Computed values

When RuO4 adsorbed on bare Cu(100) (coverage 0.99 per nm², intact) is calculated with rev-vdW-DF2 (remark: the same calculation in r2SCAN+rVV10 missed its lab check), the adsorption energy (negative if bound) is -2.68 eV.
When InAlP2:O (space group P-4m2) with O substituting 3.12% of P, [O_P] = 6.8×10²⁰ cm⁻³ (neutral dopants arranged periodically in an ordered alloy, fixed undoped r2SCAN cell, without spin-orbit interaction) is calculated with r²SCAN (remark: not checked against measurements), the shift of the valence band edge on doping (aligned at the host's cores) is -0.054 eV, the spectral weight kept by the valence band edge is 91 %, the share of the valence band edge on O is 0.8 %, the spin splitting of the valence band edge (minority minus majority) is 0.011 eV, the shift of the conduction band edge on doping (aligned at the host's cores) is 0.077 eV and the spectral weight kept by the conduction band edge is 86 %.
We ran DD-PBE0 on r2SCAN geometries on interstitially incorporated Ni in amorphous La2Si2O7 (ensemble mean over amorphous models, lowest-energy site in each) (remark: not checked against measurements; a learned potential made the glass) and found that its transition level above valence band (+3/+2) is 1.43 eV, its transition level above valence band (+2/+1) is 3.69 eV and its transition level above valence band (+1/-1) is 5.33 eV.
When the reaction HfH(cyclo[CCHCHCHCH])(NH)* → Hf(cyclo[CCHCHCHCH])(NH)* + H* on Hf/N-terminated HfN(100) is calculated with harmonic transition-state theory on optB88-vdW//rev-vdW-DF2 (remark: the same calculation in rev-vdW-DF2 missed its lab check on barriers), the log10 of the forward rate constant in s⁻¹ (200 °C) is 0.3, the log10 of the forward rate constant in s⁻¹ (300 °C) is 2.6, the log10 of the forward rate constant in s⁻¹ (400 °C) is 4.3 and the log10 of the backward rate constant in s⁻¹ (300 °C, per site at unit coverages) is 9.4.
We ran BEEF-vdW on rescaled rev-vdW-DF2 geometries on the Al-terminated Al3Ti(110) surface with one Al atom at 4.0 Å depth replaced by Rh (rhodium relaxes away from the ideal site) (remark: the same calculation in rev-vdW-DF2 missed its lab check on pure metals) and found that its substitution energy (Rh taken from solid Rh, Al returned to solid Al) is 0.46 eV.
When a B atom (in B2H5; bonded to 3 H and B, and to 3 Mo of the surface) of the adsorbed product of the step B2H6 → H* + B2H5* (B2H6 dissociates at its B-H bond) on clean Mo(110) (θ = 0.89 nm⁻²) is calculated with r2SCAN+rVV10 (remark: the product may have lower forms), the shortest bond length B-H is 1.28 Å, the longest bond length B-H is 1.35 Å, the bond length B-B is 1.78 Å, the shortest bond length B-Mo (to the surface) is 2.29 Å, the longest bond length B-Mo (to the surface) is 2.59 Å and the height above the adsorbate-free surface's top heavy atom is 1.8 Å.
When the aqueous cleavage of the Si-N bond of Si(OH)2F-NHSiH3 (a cluster model of silicon nitride) by HF with HCl (3 further explicit waters, etchant at 1 mol/L, its parts already together, associative path) is calculated with ωB97M-V/SMD//B3LYP-D4 (remark: this method missed its lab check; ωB97M-V's Si-N barriers are far below those from measured etch rates), the gas-phase electronic part of the Gibbs energy barrier at 25 °C is -82.7 kJ/mol, the continuum solvation part of the Gibbs energy barrier at 25 °C is 38.3 kJ/mol, the zero-point part of the Gibbs energy barrier at 25 °C is 18.9 kJ/mol, the thermal enthalpy part of the Gibbs energy barrier at 25 °C is -1.0 kJ/mol and the entropic (-TΔS) part of the Gibbs energy barrier at 25 °C is 56.4 kJ/mol.
When an O atom (bonded to 3 In and 1 Ga; 3.74 Å from the defect) at interstitial H (charge +1; as a hydroxyl; nearest metals In at 2.6 Å, In at 2.6 Å, In at 2.6 Å, In at 2.8 Å and In at 3.2 Å) in amorphous In-Ga oxide (In:Ga = 3:1) is calculated with r²SCAN (remark: not checked against measurements; a learned potential made the glass; includes a lasting rearrangement of the glass; without the cell's charged background, about 0.2 eV higher per unit of positive charge; with the core hole its sign may differ), the initial-state O 1s binding-energy shift (relative to its element's mean in the defect-free film) is 0.01 eV and the initial-state O 1s binding-energy shift (relative to the same atom without the defect) is 0.00 eV.
We ran harmonic transition-state theory on optB88-vdW//rev-vdW-DF2 on the reaction of adsorbed MoO2Cl2 with adsorbed SiI3 to adsorbed MoO2Cl and adsorbed SiClI3 on Mo/Si-terminated tetragonal MoSi2(110) (remark: the same calculation in rev-vdW-DF2 missed its lab check on barriers) and found that its log10 of the forward rate constant in s⁻¹ (200 °C, per site at unit coverages) is 1.7, its log10 of the forward rate constant in s⁻¹ (300 °C, per site at unit coverages) is 3.6, its log10 of the forward rate constant in s⁻¹ (400 °C, per site at unit coverages) is 5.0 and its log10 of the backward rate constant in s⁻¹ (300 °C, per site at unit coverages) is 7.9.
When the reaction NH2* → NH* + H* (decomposition of an adsorbed fragment; the group's H moves to a surface Ge atom that is two bonds from its site, and its N atom bonds to a surface Ge atom that is bonded to its site) at neighbouring atoms of two dimers in one row (Ge-NH2 and Ge-H) on otherwise clean Ge(001)-2×1 (2.56 nm² cell) is calculated with r2SCAN+rVV10 (remark: a state with two lone dangling bonds may have a lower, spin-polarized form; its electronic state is in doubt), the zero-point correction to the reaction energy is -0.09 eV.
We ran r²SCAN on a Ga atom (bonded to 4 O; to 5 O without the defect; 2.53 Å from the defect) at an O vacancy (charge 0; the missing O was bonded to 2 Ga and 2 Zn; nearest metals Zn at 1.6 Å, Zn at 1.6 Å, Ga at 1.9 Å, Ga at 2.5 Å and Ga at 3.5 Å) in amorphous Ga-Zn oxide (Ga:Zn = 2:1) (remark: not checked against measurements; a learned potential made the glass; with the core hole its sign may differ) and found that its initial-state Ga 1s binding-energy shift (relative to its element's mean in the defect-free film) is 0.27 eV and its initial-state Ga 1s binding-energy shift (relative to the same atom without the defect) is 0.06 eV.
We ran binary-encounter-Bethe (BEB) theory on G0W0 levels//ωB97X-D3(BJ) on gaseous Si(OMe)2 (name: dimethoxosilicon) (remark: not checked against measurements) and found that its electron energy at the peak of the ionization cross section is 78 eV.
When the product complex for the gas-phase ligand-exchange reaction NiHCl + AlH3 → NiH2 + AlH2Cl (triplet state) is calculated with PW6B95-D3(BJ)//ωB97X-D3(BJ) (remark: not checked against measurements), the enthalpy at 298 K relative to the separated reactants is -170.8 kJ/mol.
We ran GGA-PBEsol on the band of the rock of CH3 bonded to In (the higher in wavenumber of 2 such; one mode per cell) at the reacting site after the step InMe3 → InMe2* + Me* on bare Ru(0001) (1.0 nm² cell) (remark: not checked against measurements; the product may have lower forms) and found that its infrared intensity (per cell, field normal to the surface) is 22 km/mol.
We ran HISS on Ga on As's site near the interface of Al2O3 on As-terminated GaAs(001) (1.5 Å into the GaAs from interface 2, the lower As-terminated (001) face of GaAs against Al2O3, at a site bonded to 1 Al + 1 As + 2 Ga) (remark: one site in one model; includes a wider rearrangement of the stack; the same calculation in HSE06 missed its lab check) and found that its transition level above valence band of GaAs (0/-1) is 0.83 eV.
When a Zn atom (with a share of the trapped electrons; neighbours O at 1.96, 2.01 and 2.16 Å; nearest metal Ga at 2.61 Å; 1.9 Å from the defect) at an O vacancy holding one H (charge -1; as H on metal; the missing O was bonded to 1 Ga and 3 Zn; nearest metals Ga at 1.7 Å, Zn at 1.9 Å, Zn at 2.1 Å, Zn at 2.3 Å and Ga at 3.5 Å) in amorphous Ga-Zn oxide (Ga:Zn = 1:2) is calculated with r2SCAN ΔSCF (remark: not checked against measurements; a learned potential made the glass; metals trap two of the electrons, and in HSE06 such forms are almost never as stable as charge +1; without the cell's charged background, about 0.2 eV higher per unit of positive charge), the core-level Zn 2p binding-energy shift (relative to its element's mean in the defect-free film) is -0.12 eV.